optB88-vdW//rev-vdW-DF2 gives C adatom on Ir(111) precovered with 3.9 C atoms per nm² (cell cross-section 1.03 nm^2) (remark: the same calculation in rev-vdW-DF2 missed its lab check on clean surfaces; the search may have missed a lower arrangement of the layer) a formation energy relative to CH<sub>4</sub>(g) and H<sub>2</sub>(g) of 2.22 eV and an adsorption energy difference from the bare surface (positive if weaker) of 0.77 eV.
harmonic transition-state theory on optB88-vdW//rev-vdW-DF2 predicts that the reaction BH3* + Br* → BH2* + HBr* on Mo(111) (remark: the same calculation in rev-vdW-DF2 missed its lab check on barriers; only an estimate, as no saddle converged) has a log₁₀(k<sub>1</sub>/s⁻¹), forward step, per site with θ = 1 for each adsorbed reactant, T = 200 °C of -11.4, a log₁₀(k<sub>1</sub>/s⁻¹), forward step, per site with θ = 1 for each adsorbed reactant, T = 300 °C of -7.1, a log₁₀(k<sub>1</sub>/s⁻¹), forward step, per site with θ = 1 for each adsorbed reactant, T = 400 °C of -4.0 and a log₁₀(k_−1/s⁻¹), reverse step, per site with θ = 1 for each reacting adsorbate, T = 300 °C of 11.7.
transition-state theory on r²SCAN+rVV10 gives the reaction SiH3CH3(g) → SiH2CH3* + H* (dissociative adsorption; SiH2CH3 goes to the Ge atom and H to the Si atom) at the two atoms of one dimer (bare Si and bare Ge) on H-terminated Si(001)-(2×1) except at the reaction site (periodic surface cell, 2.36 nm²) (remark: this method missed its lab check on barriers) a common logarithm of the barrier-crossing frequency per free site, in s⁻¹, from the gas at 1 Torr and 400 °C of 2.8, a common logarithm of the barrier-crossing frequency per free site, in s⁻¹, from the gas at 1 Torr and 600 °C of 2.6, a common logarithm of the barrier-crossing frequency per free site, in s⁻¹, from the gas at 1 Torr and 800 °C of 2.5, a common logarithm of the barrier-crossing frequency per free site, in s⁻¹, from the gas at 1 Torr and 1000 °C of 2.5, a log10 k<sub>ads</sub>→TS (k in s⁻¹) at 400 °C of 9.7 and a log10 k<sub>ads</sub>→TS (k in s⁻¹) at 600 °C of 10.2.
PBEsol gives the band of the O-H stretch of hydrogen-bonded OH bonded to two Hf (the lower in wavenumber of 2 such; one mode per cell) at the reacting site after the step O-H* + HfCl4 → O-HfCl3* + HCl on hydroxylated m-HfO<sub>2</sub>(001) with 7.6 bridging OH/nm² (supercell cross-section 1.1 nm²) (remark: not checked against measurements; the product may have lower forms) an IR intensity per cell with the field normal to the surface of 2.3 km/mol.
LAK + Landauer transport gives the Σ83 (119)[1-10] symmetric tilt grain boundary in rock-salt HfN (remark: the same calculation in r2SCAN missed its lab check on pure metals' clean boundaries; may depend on the cell's size) a specific resistance (resistance × area) of 1.70 fΩ m², an average probability of electron reflection of 64.6 % and an area-normalized Landauer conductance of 0.3808 ×10¹⁵ S/m².
LAK on r²SCAN geometries gives bulk InAs (F-43m) in which 1.56% of the indium sites are occupied by tin (impurity density 2.8×10²⁰ cm⁻³) (neutral dopant repeated periodically, cell clamped at the dopant-free r2SCAN+rVV10 lattice, SO coupling ignored) (remark: not checked against measurements; the Fermi level is uncertain; the sampled k-points may miss some valleys) a penetration of the Fermi level into the conduction band of 1.068 eV.
r²SCAN on HSE06 geometries gives a Mg<sub>Al</sub>-V<sub>O</sub> pair in sapphire (Al<sub>2</sub>O<sub>3</sub>) (charge 0, spin 1/2, about C1 symmetry, nucleus: Al with 5 O at 1.80 to 1.96 Å, 2.91 Å from the atom with the most spin) (remark: the isotropic part lacks core polarization) an isotropic component of the aluminum-27 hyperfine interaction of 54.7 MHz and a ²⁷Al dipolar hyperfine coupling b (A<sub>∥</sub> = a<sub>iso</sub> + 2b) of 7.98 MHz.
RPBE ΔSCF on r²SCAN+rVV10 geometries gives a C atom (in C6H18N3Sn; bonded to 3 H and N; one of 6 alike) of reacted Sn(NMe2)4 (split into C6H18N3Sn (on Ti) and C2H6N (on Ti)) on pristine TiN(100) (surface coverage 0.86 nm⁻²) (remark: its lab check passed, but had no case like this; other products may be lower; the hole is probably overscreened in this small cell) an E<sub>B</sub>(C 1s) (E<sub>F</sub> = 0, calibrated to one experimental line) of 286.12 eV.
r2SCAN gives Al:ZrO<sub>2</sub> in the antipolar Pbca phase, 6.25 cation% Al, with compensating V_O on 1.56% of O sites (in-plane lattice fixed to the polar phase's (111) plane at -2% biaxial strain, most stable orientation of this phase, one Zr<sub>30</sub>Al<sub>2</sub>O<sub>63</sub> special quasirandom structure) (remark: not checked against measurements) a pseudocubic lattice parameter, shortest axis of 5.024 angstrom, an intermediate pseudocubic lattice parameter of 5.067 angstrom and a longest pseudocubic lattice parameter of 5.202 angstrom.
r²SCAN+rVV10 gives the reaction HfCp2Cl2 → Hf(C5H5)2Cl* + Cl* (HfCp2Cl2 = dichlorobis(cyclopentadienyl)hafnium) on clean C54-TiSi<sub>2</sub>(001) surface (simulation cell cross-section 1.57 nm²) (remark: not checked against measurements; the slab has a lower form) an energy change of reaction from isolated reactants to adsorbed products of -1.84 eV.
r2SCAN gives Sb_i in amorphous SiO<sub>2</sub> (charge state +3, E<sub>F</sub> at midgap, averaged over the lowest-energy site of each cell) (remark: not checked against measurements; a learned potential made the glass) a solution energy referenced to bulk Sb of 7.49 eV and a solution energy with a gas-phase Sb atom as reference of 4.95 eV.
r2SCAN gives Ge on Si's site next to a vacancy of Si in diamond cubic Si (space group Fd-3m) (in its lowest form at each charge) (remark: the spin is unsure) a lowest eigenvalue of the elastic dipole tensor in charge state 0 (positive for lattice expansion) of -17.1 eV, an intermediate eigenvalue of the elastic dipole tensor in charge state 0 (positive for lattice expansion) of -16.9 eV and a highest principal component of the elastic dipole tensor, P<sub>max</sub> (charge state 0, positive for expansion of the host) of 1.8 eV.
r2SCAN gives Heusler Pd<sub>2</sub>ScAl (space group #225) (remark: not checked against measurements; the lattice has imaginary phonons at 295 K in one or more functionals) a ρλ at constant λ of 9.62 ×10⁻¹⁶ Ω m².
transition-state theory on r²SCAN+rVV10 predicts that the reaction Ru(PhEt)(Et-chd) → Ru(PhEt)* + Et-chd (with further changes of bonds; Ru(PhEt)(Et-chd) = (1-ethyl-1,4-cyclohexadiene)(ethylbenzene)ruthenium) on amorphous SiO<sub>2</sub> with 4.1 OH/nm² (1.45 nm² surface unit cell, gas-phase pressure of 10 Pa) (remark: this method missed its lab check on sticking probabilities; a higher saddle may lie on the way; a lower path may exist; one patch of a glass that a learned potential made; other bonds change too; the adsorbed and transition states count from slightly different forms of the surface; the adsorbed product is no minimum; the products lie above the transition state; the slab has a lower form) has a common logarithm of the net per-site reaction rate in s⁻¹ at 150 °C, competition from other reactions ignored of -5.6, a common logarithm of the net per-site reaction rate in s⁻¹ at 250 °C, competition from other reactions ignored of -4.9, a common logarithm of the net per-site reaction rate in s⁻¹ at 350 °C, competition from other reactions ignored of -4.4 and a common logarithm of the net per-site reaction rate in s⁻¹ at 450 °C, competition from other reactions ignored of -4.1.
PBE0-D3(BJ)//ωB97X-D3(BJ) gives the gas-phase dissociative electron attachment e⁻ + AlMeBr2 → AlBr2 + CH3⁻ (remark: not checked against measurements) a reaction threshold energy from thermochemistry at 0 K of 3.43 eV.
PBEsol predicts that AlN held in the flat h-BN-type structure with 16.7% cation substitution by boron arranged as complete [0001] columns (fully relaxed Al<sub>40</sub>B<sub>8</sub>N<sub>48</sub> supercell) (remark: the same calculation in HSE06 missed its lab check) has a calculated electronic band gap (counting any defect levels) of 2.27 eV.
LDA gives an 8-layer stack of BN in Ab Bc Ca Ab Bc Ca Ab Bc stacking (site order: bottom to top, uppercase = anion) (remark: not checked against measurements) an a (fixed at the monolayer value) of 2.489 angstrom, a potential step (top vacuum minus bottom vacuum) of 1037.0 mV and a P_2D (out of plane, positive upward) of 9.182 pC/m.
LAK predicts that V_O in a TiN(001)/a-ZrO<sub>2</sub>/TiN(001) stack (2.0 Å from the terminating plane of the electrode at interface 1, local bonding 1 Ti + 3 Zr, density per area 8.6×10¹³ cm⁻²) (remark: one site in one model) has a Bader electron transfer from the defect to the electrode of 0.87.
rev-vdW-DF2//r²SCAN+rVV10 gives the reaction In(CH3)3(g) → In(CH3)2* + CH3* (dissociative adsorption; In(CH3)2 goes to the N atom and CH3 to the Al atom) at two bonded surface atoms (bare Al and bare N) on clean AlN(10-10) (1.23 nm² cell) (remark: not checked against measurements) an energy change on going from the separated reactants to the product of -2.34 eV.
rev-vdW-DF2 gives a single Ru atom adsorbed on clean NiAl(110) (remark: the same calculation in r2SCAN+rVV10 missed its lab check on metal adatoms) an adsorption energy referenced to the isolated gas-phase atom (negative if bound) of -4.798 eV.
r²SCAN+rVV10 predicts that adsorbed BCl<sub>3</sub> on bare Ni(111) (intact molecule, surface coverage 1.20 nm^-2) (remark: this method missed its lab check; at best metastable, as a reacted form is lower in r2SCAN+rVV10) has an adsorption energy E<sub>ads</sub> (negative = exothermic) of -1.49 eV.
r²SCAN+rVV10 gives monoclinic (P21/c) ZrO2 with La on 6.25% of the cation sites and compensating vacancies on 1.56% of the O sites (clamped to the polar phase's (001) plane at -3% biaxial strain, in its own lowest orientation, one quasi-random Zr30La2O63 cell) (remark: not checked against measurements) a pseudocubic lattice parameter, shortest axis of 4.934 angstrom, an intermediate pseudocubic lattice parameter of 5.141 angstrom and a longest pseudocubic lattice parameter of 5.409 angstrom.
r2SCAN gives an O vacancy in a stack of amorphous Al2O3 between TiN(001) electrodes (5.4 Å from the electrode's outer plane at interface 1, in the amorphous Al2O3, at a site bonded to 3 Al, 8.6×10¹³ per cm²) (remark: one site in one model; includes a wider rearrangement of the stack; a lone defect's would differ; not checked against measurements) a formation energy at the Fermi energy of the electrode, using the O<sub>2</sub> molecule as the chemical potential reference of 5.28 eV, a scavenging energy to move this site's O into the electrode (negative if favourable), on an inner site of the electrode's N, which is pushed towards the interface or into it of 5.98 eV, an O scavenging energy, site to pre-existing electrode N vacancy (negative if favorable) of 0.68 eV and a relocation energy of oxygen from this site to the nearest interface (negative if favorable) of 0.08 eV.
r2SCAN gives an O vacancy (charge +2) in indium zinc oxide (amorphous, 1 In per 1 Zn) (remark: not checked against measurements; a learned potential made the glass; without the cell's charged background, about 0.2 eV higher per unit of positive charge; with the core hole its sign may differ; some sites aren't minima in HSE06; some sites include a lasting rearrangement of the glass) an initial-state O 1s core-level shift (CLS) in binding energy versus the same atoms in the pristine host, averaged first over O within a 4 Å radius of the defect and then over 16 defect sites of 0.10 eV, a defect-induced change in the average initial-state 1s binding energy of the same oxygen atoms within 4 Å of the defect (minimum across 16 sites) of -0.25 eV and a defect-induced change in the average initial-state 1s binding energy of the same oxygen atoms within 4 Å of the defect (maximum across 16 sites) of 0.42 eV.
LC-ωPBE-D3(BJ)/SMD//B3LYP-D4 predicts that Si–O bond cleavage in Si(OH)<sub>3</sub>-OSi(OH)F<sub>2</sub> (a cluster model of SiO<sub>2</sub>) by HF<sub>2</sub>⁻ in aqueous solution (3 added explicit waters, c(etchant) = 1 mol/L, along the associative path) (remark: this method missed its lab check) has a maximum Gibbs energy rise from the reactants or any minimum to a later transition state at 25 °C of 39.5 kJ mol⁻¹ and a lg(k/s⁻¹) per bond from Eyring theory at 25 °C and c(etchant) = 1 mol/L of 5.9.
harmonic transition-state theory on r²SCAN+rVV10//rev-vdW-DF2 predicts that the reaction cyclo[CH(SiH3)CHCHCHCH]* → cyclo[CH(SiH2)CHCHCHCH]* + H* on Co/Si-terminated CoSi2(110) (remark: the same calculation in rev-vdW-DF2 missed its lab check on barriers; it probably has a faster way to split; DFT didn't follow the whole path) has a log10(k<sub>f</sub>/s⁻¹) at 200 °C of 10.0, a log10(k<sub>f</sub>/s⁻¹) at 300 °C of 10.4, a log10(k<sub>f</sub>/s⁻¹) at 400 °C of 10.6, a log₁₀(k_−1/s⁻¹), reverse step, per site with θ = 1 for each reacting adsorbate, T = 300 °C of 3.5 and a log₁₀ of the surface reaction probability per collision from the gas phase at 300 °C of 0.0.
PBEsol gives the Σ43 (335)[1-10] symmetric tilt grain boundary in fluorite NiSi2 (remark: not checked against measurements) a W<sub>sep</sub> of 1.97 J m-2.
HSE06 gives wurtzite ZnS with Ca on 16.7% of the cation sites (stress-free, one quasi-random Zn40Ca8S48 cell, single domain) (remark: not checked against measurements; uncertain, as one strain is very soft; functionals disagree widely) a piezoelectric coefficient d<sub>33</sub> of 11.5 pm/V.
a collision-limit estimate on PBE0-D3(BJ) gives the gas-phase reaction HfCpH3 → HfCpH2 + H (remark: not checked against measurements) an upper-limit estimate of log10(k<sub>∞</sub> / s⁻¹) at T = 200 °C of -17.2, an upper-limit estimate of log10(k<sub>∞</sub> / s⁻¹) at T = 300 °C of -11.0 and an upper-limit estimate of log10(k<sub>∞</sub> / s⁻¹) at T = 400 °C of -6.7.
PBE0-D3(BJ)/SMD//B3LYP-D4 predicts that aq. HO<sub>2</sub>⁻ oxidation of SiH<sub>2</sub>(OH)-SnH<sub>3</sub> (Si-Sn bond, cluster model for SiGeSn) (stepwise oxidative pathway, 1 M etchant, 3 added explicit waters) (remark: this method missed its lab check; the change with temperature is unreliable) has a lg(k/s⁻¹) per bond from Eyring theory at 80 °C and c(etchant) = 1 mol/L of 6.9.
LC-ωPBE-D3(BJ)/SMD//B3LYP-D4 gives the aqueous cleavage of the Ge-Si bond of Ge(SiH3)(OH)2-SiH3 (a cluster model of SiGe) by water (helped by H3PO4) (3 further explicit waters, etchant at 1 mol/L, an alternative to the lowest path found, direct path with no adduct) (remark: this method missed its lab check; ωB97M-V's barriers for Ge and SiGe are far above those from measured etch rates) a maximum Gibbs energy rise from the reactants or any minimum to a later transition state at 25 °C of 184.5 kJ mol⁻¹.
PBE0-D3(BJ) gives the gas-phase reaction ZnMe(NEt2) → ZnMe(NHEt) + C2H4 (remark: not checked against measurements) a heat of reaction at 298 K (ΔH, negative if exothermic) of 95.9 kJ mol⁻¹ and an entropy change of the reaction at 298 K and 1 bar of 174 J/(mol K).